Computed values

Within HISS, N on O's site in hexagonal La2O3 (space group P-3m1) (net spin 0 μB at charge +5 and 1 μB at charge +4) (remark: an unsure charge correction; the host also self-traps holes; such values missed their lab check) is found to have a vertical optical transition energy for hole ionization at q = +5 of 3.02 eV.
Within r²SCAN on r²SCAN+rVV10 geometries, the reaction Si-OH + HBr → Si-Br + H2O of one molecule with one Si-OH bond in OH-containing amorphous SiO<sub>2</sub> (OH/Si molar ratio 1/6, cell composition Si<sub>36</sub>O<sub>75</sub>H<sub>6</sub>) (one 1.61 Å bond chosen for a low-energy saddle point, first coordination shell 4 O around the attacked Si and 1 H + 1 Si around the leaving O, whose bond angle is 125°) (remark: the same calculation in r2SCAN+rVV10 missed its lab check on reaction energies; the glass is a bond-switching model) is found to have a ΔE<sub>r</sub> (free gas + empty glass → reacted glass + free gaseous byproduct, < 0 if favorable) of 0.71 eV.
The band of the Si-N stretch of NH2 bonded to Si (mixed with the motion of the slab's own bonds; the higher in wavenumber of 2 such; one mode per cell) at the reacting site after the step N-H* + HfCl4 → N-HfCl3* + HCl on amorphous Si3N4 with 4.3 NH2 and 4.3 NH per nm² (1.2 nm² cell) was studied in rev-vdW-DF2 (remark: one small patch, and a learned potential made the glass; the product may have lower forms), where its avg. bond length (stretching bonds) equals 1.704 Å.
A Ga atom (bonded to 4 N at 1.94 to 1.97 Å; 3.6 Å from the defect's centre; 4.0 Å into the GaN from the interface at the N face (000-1) of GaN) at interstitial H (charge +1; 5.2 Å into the GaN from the interface at the N face (000-1) of GaN) in a stack of Si<sub>3</sub>N<sub>4</sub>/GaN (polar faces) was studied in r²SCAN ΔSCF on HSE06 geometries (remark: atoms' shifts narrowly missed their lab check; one small model of the interface), where its Ga 2p BE shift vs. the same atom without the defect equals 0.39 eV.
Within r²SCAN+rVV10, polar orthorhombic (Pca21) Hf0.5Zr0.5O2 with Sr on 3.12% of the cation sites and compensating vacancies on 1.56% of the O sites (clamped to the polar phase's (001) plane at -3% biaxial strain, in its own lowest orientation, one quasi-random Zr16Hf15SrO63 cell) is found to have an effective CN of O of 3.3 and a mean O bond length of 2.128 Å.
Within PBEsol on HSE06 geometries, N on O's site next to N on O's site in HfO2 (space group Pca21) (charge -1, spin 1/2, on the O site with 3 Hf at a mean 2.10 Å and the O site with 4 Hf at a mean 2.18 Å, about C1 symmetry, nucleus: N with 3 Hf at 2.10 to 2.17 Å, part of the defect and with the most spin) (remark: this charge is never the stable one; the electron may be partly the host's own) is found to have a ¹⁴N isotropic hyperfine coupling constant of 15.1 MHz, an axial part b of the ¹⁴N hyperfine interaction (A∥ = a<sub>iso</sub> + 2b) of 31.7 MHz, a ¹⁴N nuclear quadrupole coupling constant of 5.34 MHz and a site spin magnetisation (Voronoi-cell integration) of 0.715 electrons.
An O atom (bonded to 4 Zn; 3.99 Å from the defect) at interstitial H (charge -1; as H on metal; nearest metals Zn at 1.6 Å, Zn at 1.7 Å, Ga at 2.5 Å, Zn at 2.9 Å and Zn at 2.9 Å) in amorphous Ga-Zn oxide (Ga:Zn = 1:2) was studied in r²SCAN (remark: such values missed their lab check; a learned potential made the glass; usually not the lowest form at this charge; includes a lasting rearrangement of the glass), where its nuclear quadrupole coupling constant C_Q of ¹⁷O equals 2.51 MHz and its η (EFG) equals 0.40.
Within HSE06 on r²SCAN+rVV10 geometries, a 5-layer stack of InSe in AbbA CaaC BccB CaaC AbbA stacking (sites labeled bottom to top, uppercase for anions and lowercase for cations) (remark: not checked against measurements) is found to have a calculated E<sub>g</sub> of 1.43 eV.
Within r²SCAN-D4/SMD//B3LYP-D4, the aqueous cleavage of the Ge-H bond of GeH2(GeH3)-H (a cluster model of germanium) by HF with H3O⁺ (3 extra explicit H2O, [preassociated etchant] = 1 M, direct route, no adduct) (remark: this method missed its lab check) is found to have a free energy of the pre-reaction complex with respect to the isolated reactants at 25 °C of 30.5 kJ mol⁻¹, a ΔG(separated reactants → TS) at 25 °C for Ge–H rupture accompanied by Ge–F formation and 3 H transfers of 121.7 kJ mol⁻¹ and a ΔG of the product complex vs. separated reactants (25 °C) of 13.8 kJ mol⁻¹.
Zn diffusion along the Σ5 (310)[001] symmetric tilt grain boundary in bcc Mo was studied in RPBE (remark: the same calculation in r2SCAN missed its lab check), where its ΔE<sub>seg</sub> (reference: most stable solute site in bulk Mo, negative = segregation favored) equals -0.30 eV.
the gas-phase ligand exchange AlH(CH3)2 + Al(N(CH3)2)3 → Al(N(CH3)2)(CH3)2 + AlH(N(CH3)2)2 was studied in ωB97X-D3(BJ), where its reaction entropy change ΔS at 298 K and a pressure of 1 bar equals 7.7 J/(mol K) and its zero-point energy correction to the reaction enthalpy equals 2.7 kJ mol⁻¹.
The ligand transfer F* + Ga(CH3)3 → CH3* + GaF(CH3)2, which hands CH3 to a top Li atom (originally bonded to 5 F) on (100) facet of LiF (A = 1.18 nm² per surface cell) was studied in HSE06-D3(BJ)//r²SCAN+rVV10 (remark: not checked against measurements; the ligand ends on another atom), where its energy of the separated products relative to the separated reactants equals 2.18 eV.